Simulation summary

Within r2SCAN+rVV10 with HSE06 band edges, monolayer PtSe2 in contact with Pt(111) (remark: this method failed a lab check: a barrier's change between two contacts, against spectra) is found to have a Schottky barrier height for electrons of 1.178 eV and a Schottky barrier height for holes of 0.563 eV. Within DFT-r2SCAN, Pt in place of Ti at the interface of C49-TiSi2(021) on Si(110) (1.19×10¹⁴ per cm²) (remark: another sort of site lies lower; a nearly equal site gives another shift; an idealized interface; this method failed its lab check) is found to have an electron Schottky barrier height of 0.37 eV and a p-type Schottky barrier height of 0.41 eV. Nb3Au2 on GaP(001) was studied in r2SCAN with HSE06 band edges (remark: this method failed its lab check), where its Schottky barrier height for electrons equals 1.35 eV and its Schottky barrier height for holes equals 0.88 eV. Zr5Si3 on Si(111), with segregated S was studied in r2SCAN with HSE06 band edges (remark: this method failed its lab check), where its Schottky barrier height for electrons equals 0.50 eV and its Schottky barrier height for holes equals 0.62 eV. Within r2SCAN+rVV10 with HSE06 band edges, the interface between Fe(110) and WO3(010) is found to have a Schottky barrier height for electrons of -0.04 eV. Within r2SCAN with hybrid band edges, the interface between amorphous Zr0.7Si0.3O1.45N0.36 and GaN (remark: a learned potential made the glass; this method failed a lab check: barrier for electrons) is found to have an electron injection barrier of 1.395 eV. hexagonal Re(0001)/tetragonal SnO2(101) was studied in r2SCAN+rVV10 with HSE06 band edges (remark: this method failed a lab check: a barrier's change between two metals on one substrate), where its Schottky barrier height for electrons equals -0.02 eV and its Schottky barrier height for holes equals 2.87 eV. Within r2SCAN+rVV10 with HSE06 band edges, tetragonal Ta2Si(211)/zinc-blende ZnTe(100) (remark: this method failed a lab check: a barrier's change between two metals on one substrate) is found to have a Schottky barrier height for electrons of 1.63 eV and a Schottky barrier height for holes of 0.40 eV. the interface between Ni(001) and LaAlO3(11−20) was studied in r2SCAN+rVV10 with HSE06 band edges, where its Schottky barrier height for electrons equals 1.57 eV. Within r2SCAN with hybrid band edges, the interface between amorphous Y0.6P0.4O1.9 and GaN (remark: a learned potential made the glass; this method failed a lab check: barrier for electrons) is found to have an electron injection barrier of 2.894 eV. Within r2SCAN+rVV10 with HSE06 band edges, cubic ScAs(100)/cubic NaCl(100) (remark: this method failed a lab check: a barrier's change between two metals on one substrate) is found to have a Schottky barrier height for electrons of 1.79 eV and a Schottky barrier height for holes of 4.90 eV. the interface between amorphous Ti0.6Mg0.4O1.6 and 4H-SiC was studied in r2SCAN with hybrid band edges (remark: a learned potential made the glass; this method failed a lab check: barrier for electrons), where its electron injection barrier equals -0.08 eV. ZrIr3 on 6H-SiC(0001) was studied in r2SCAN with HSE06 band edges (remark: this method failed its lab check), where its Schottky barrier height for electrons equals 1.02 eV and its Schottky barrier height for holes equals 1.88 eV. RhAs on AlGaN2(10-10) was studied in r2SCAN with HSE06 band edges (remark: this method failed its lab check), where its Schottky barrier height for electrons equals 2.12 eV and its Schottky barrier height for holes equals 2.06 eV. Within r2SCAN with hybrid band edges, the interface between amorphous Hf0.9Si0.1O2 and Ge (remark: a learned potential made the glass; this method failed its lab check) is found to have an electron injection barrier of 2.826 eV and a hole injection barrier of 3.035 eV. VPd2 on ZnTe(001) was studied in r2SCAN with HSE06 band edges (remark: this method failed its lab check), where its Schottky barrier height for electrons equals 1.14 eV and its Schottky barrier height for holes equals 0.82 eV. Within r2SCAN+rVV10 with HSE06 band edges, monoclinic Ta6S(100)/cubic HfO2(110) (remark: this method failed a lab check: a barrier's change between two metals on one substrate) is found to have a Schottky barrier height for electrons of 0.62 eV and a Schottky barrier height for holes of 4.81 eV. Within r2SCAN with HSE06 band edges, MgRh on β-Ga2O3(010) (remark: this method failed its lab check) is found to have a Schottky barrier height for electrons of 0.02 eV and a Schottky barrier height for holes of 4.17 eV. hexagonal Ta3AlC2(0001)/cubic GaN(111)A was studied in r2SCAN+rVV10 with HSE06 band edges (remark: this method failed a lab check: a barrier's change between two metals on one substrate), where its Schottky barrier height for electrons equals 0.83 eV and its Schottky barrier height for holes equals 2.17 eV. Within r2SCAN with hybrid band edges, the interface between amorphous Al0.6Sr0.4O1.3 and GaN (remark: a learned potential made the glass; this method failed a lab check: barrier for electrons) is found to have an electron injection barrier of 2.005 eV. pyrite-type PdAs2(110)/cubic CaO(100) was studied in r2SCAN+rVV10 with HSE06 band edges (remark: this method failed a lab check: a barrier's change between two metals on one substrate), where its Schottky barrier height for electrons equals 2.74 eV and its Schottky barrier height for holes equals 2.57 eV. Within r2SCAN+rVV10 with HSE06 band edges, the interface between W(110) and LaAlO3(11−20) is found to have a Schottky barrier height for electrons of 1.46 eV. Cu(111) on Al2O3(11−20) (corundum structure) was studied in r2SCAN+rVV10 with HSE06 band edges, where its Schottky barrier height for electrons equals 3.28 eV. Experimentally, Cu on Al2O3 (amorphous) has a Schottky barrier for electrons of 3.6 eV (ALD film on (100) Si, not crystallized, internal photoemission). Within r2SCAN with HSE06 band edges, Sc3Si5 on 6H-SiC(0001) (remark: this method failed its lab check) is found to have a Schottky barrier height for electrons of 0.97 eV and a Schottky barrier height for holes of 1.93 eV. Within r2SCAN with HSE06 band edges, Cu on ZnTe(110) (remark: this method failed a lab check: a barrier's change between two contacts on one III–V crystal; this method failed a lab check: a barrier's change between two nitrides or other such compounds on Si or Ge) is found to have a Schottky barrier height for electrons of 1.06 eV and a Schottky barrier height for holes of 0.90 eV. Within r2SCAN+rVV10 with HSE06 band edges, the interface between W(110) and Li2SiO3(100) is found to have a Schottky barrier height for electrons of 2.61 eV. Within r2SCAN+rVV10 with HSE06 band edges, L10 MnPt(001)/orthorhombic Bi2TeO5(100) (remark: this method failed a lab check: a barrier's change between two metals on one substrate) is found to have a Schottky barrier height for electrons of 1.76 eV and a Schottky barrier height for holes of 1.33 eV. Within r2SCAN+rVV10 with HSE06 band edges, cubic NiAl(110)/orthorhombic Ta3N5(001) (remark: this method failed a lab check: a barrier's change between two metals on one substrate) is found to have a Schottky barrier height for electrons of 0.47 eV and a Schottky barrier height for holes of 1.76 eV. body-centered tetragonal In(001)/tetragonal BaS3(001) was studied in r2SCAN+rVV10 with HSE06 band edges (remark: this method failed a lab check: a barrier's change between two metals on one substrate), where its Schottky barrier height for electrons equals 0.76 eV and its Schottky barrier height for holes equals 1.69 eV. monolayer h-BN on MoSi2(110) was studied in r2SCAN+rVV10 with HSE06 band edges, where its Schottky barrier height for electrons equals 2.586 eV and its Schottky barrier height for holes equals 3.035 eV. Within r2SCAN with HSE06 band edges, RhSi on InP(110) (remark: this method failed a lab check: a barrier's change between two contacts on one III–V crystal; this method failed a lab check: a barrier's change between two nitrides or other such compounds on Si or Ge) is found to have a Schottky barrier height for electrons of 0.39 eV and a Schottky barrier height for holes of 0.95 eV. YCo3 on 6H-SiC(000-1) was studied in r2SCAN with HSE06 band edges (remark: this method failed its lab check), where its Schottky barrier height for electrons equals 1.84 eV and its Schottky barrier height for holes equals 1.07 eV.